amorphous mixed oxide of indium, gallium and zinc in the atomic proportions 1:3:2, O atom (bonded to 2 Ga and 1 Zn; 3.06 Å from the defect) at an O vacancy (charge 0; the missing O was bonded to 3 Ga; nearest metals Ga at 1.4 Å, Ga at 1.7 Å, Ga at 1.9 Å, Zn at 3.5 Å and Zn at 3.5 Å); LAK on r2SCAN geometries (remark: such values missed their lab check; a learned potential made the glass); quadrupole coupling C_Q of ¹⁷O: 6.06 MHz
single W self-adatom on W(110) under 1.5% biaxial tension; transition-state theory on PBEsol with r2SCAN+rVV10's prefactor (remark: not checked against measurements); rate per path of hopping in the easiest direction (25 °C): 3.9e-05 s⁻¹; rate per path of hopping in the easiest direction (100 °C): 0.085 s⁻¹; rate per path of hopping in the easiest direction (250 °C): 540 s⁻¹; rate per path of hopping in the easiest direction (400 °C): 69000 s⁻¹
LaPdTl (space group P-62m), r2SCAN structure; r²SCAN; mean Fermi velocity: 4.07 ×10⁵ m/s
the aqueous cleavage of the P-O bond of PO(OH)2-OPO(OH)2 (a cluster model of phosphosilicate glass) by F⁻, 3 further explicit waters, etchant at 1 mol/L, an alternative to the lowest path found, dissociative path; LC-ωPBE-D3(BJ)/SMD//B3LYP-D4 (remark: this method missed its lab check; rough, as a constrained structure stands in for a saddle); Gibbs energy barrier at 25 °C (largest rise from the reactants or any minimum reached first): 122.6 kJ/mol
polar o-phase (Pca21) ZrO2 (110) film with 8 layers of metal ions and vacuum on both sides, polar axis [001], 1 added O (peroxo) per side per 37 Å² cell; r2SCAN+rVV10 (remark: not checked against measurements); mean bond length of O bound to 3 cations (at the surface): 2.14 Å; mean Bader charge of O bound to 3 cations (at the surface): -1.31 e; mean bond length of peroxide O bound to 2 cations (at the surface): 2.23 Å; mean Bader charge of peroxide O bound to 2 cations (at the surface): -0.69 e
gas-phase ion-pair dissociation e⁻ + RuF2(NH2) → RuF(NH2)⁺ + F⁻ + e⁻; ωB97M-V//ωB97X-D3(BJ) (remark: not checked against measurements; a ground state's spin is unsure); thermochemical threshold energy at 0 K: 9.35 eV
Al substituting for Cu at the asymmetric 37° grain boundary (-4 -3 5)/(-1 0 1) in θ-CuAl2, lowest-energy configuration found, 1.73 antisites/nm²; RPBE (remark: not checked against measurements); segregation energy from a substitutional site in bulk CuAl2 (negative if bound) (mean per antisite atom): -0.50 eV
binding of Cl⁻ to [CoCl2(H2O)4] in water to give [CoCl3(H2O)3]⁻ and H2O; r2SCAN-D4/SMD//B3LYP-D4 with 12 explicit outer waters (remark: the same calculation in ωB97M-V/SMD missed its lab check; the method's mean absolute error on like measurements is 1.9 log units); log10 of the binding constant at 25 °C: -3.2